r2SCAN meta-GGA gives Fr$_{2}$NaCuF$_{6}$ in No. 225 an energy above hull of 0.0 meV/atom, a density of 6.28 g/cm³ and a formation energy with spin-orbit coupling of -2.516 eV/atom.